{"formula": "Ni₃Al", "sg": "Pm-3m", "case": "one He atom captured by the Ni monovacancy, He adjacent to 4 Al and 8 Ni", "xc": "r2SCAN meta-GGA", "remark": "run without spin, though r2SCAN would give the crystal moments", "Bader charge of He [e]": -0.12, "Bader volume of He [Å³]": 5.0}
{"formula": "CaMgSi₂O₆ in non-crystalline form", "case": "one He atom, at rest in the lowest-energy site of one cell, centered 2.59 Å from the nearest atom of the pristine glass, shortest contact He–Ca 2.60 Å", "xc": "r2SCAN+rVV10", "remark": "a learned potential made the glass", "Bader charge of He [e]": -0.02, "largest displacement of an atom of the glass [Å]": 0.03, "strain energy of the glass [eV]": 0.00}
{"formula": "RuO2", "sg": "P42/mnm", "case": "He migration by the interstitial mechanism, at the highest saddle for diffusion in three dimensions, He next to 4 O and 3 Ru", "xc": "r2SCAN meta-GGA", "remark": "run without spin, though r2SCAN would give the crystal moments", "Bader charge of He [e]": -0.05, "Bader volume of He [Å³]": 3.4}
{"formula": "Y₂O₃ in non-crystalline form", "case": "one He atom, at one cell's bottleneck, in a ring of 3 Y and 3 O atoms, centred 1.68 Å from the nearest atom of the undisturbed glass, closest contact He to O 2.08 Å, at the transition state", "xc": "r2SCAN+rVV10", "remark": "a learned potential made the glass; bonds of the glass change", "Bader charge of He [e]": -0.05, "largest displacement of an atom of the glass [Å]": 0.90, "strain energy of the glass [eV]": 0.31}